At the r2SCAN meta-GGA level, a (11-20)-oriented Y4AgHg2In surface (R-3m) (12.9 Å thick) shows a mean distance to the nearest neighbour of 3.121 Å, a distance between the film's outermost nuclei of 10.97 Å and a shortest distance between two atoms of 2.992 Å.

At the r2SCAN meta-GGA level, a (10-10)-oriented surface of nickeline (nickel arsenide) (P6_3/mmc) (9.4 Å thick) shows a mean distance to the nearest neighbour of 2.367 Å, a distance between the film's outermost nuclei of 8.031 Å and a shortest distance between two atoms of 2.348 Å.

According to r2SCAN meta-GGA, a (110)-oriented CdHgS2 surface (Pmn2_1) (14.6 Å thick) has a mean distance to the nearest neighbour of 2.497 Å, a distance between the film's outermost nuclei of 12.58 Å and a shortest distance between two atoms of 2.414 Å.

According to DFT (PBE), a (100)-oriented surface of WP2 (tungsten diphosphide) (C2/m) (7.4 Å thick) has a mean distance to the nearest neighbour of 2.435 Å, a distance between the film's outermost nuclei of 5.811 Å and a shortest distance between two atoms of 2.288 Å.

According to r2SCAN meta-GGA, a (11-20)-oriented surface of Ca2N (dicalcium nitride) (R-3m) (3.6 Å thick) has a mean distance to the nearest neighbour of 2.200 Å, a distance between the film's outermost nuclei of 1.889 Å and a shortest distance between two atoms of 2.200 Å.

According to DFT (PBEsol), the (110) surface of WGeSi (I4mm) (4.6 Å film) has a mean distance to the nearest neighbour of 2.537 Å, a distance between the film's outermost nuclei of 2.899 Å and a shortest distance between two atoms of 2.489 Å.

According to DFT (PBEsol), the (010) surface of IrCu3Al5 (Imm2) (13.0 Å film) has a mean distance to the nearest neighbour of 2.492 Å, a distance between the film's outermost nuclei of 11.21 Å and a shortest distance between two atoms of 2.450 Å.

At the DFT (PBEsol) level, the (010) surface of Sn2Sb2SeTe4 (Cm) (12.2 Å film) shows a mean distance to the nearest neighbour of 2.839 Å, a distance between the film's outermost nuclei of 9.999 Å and a shortest distance between two atoms of 2.695 Å.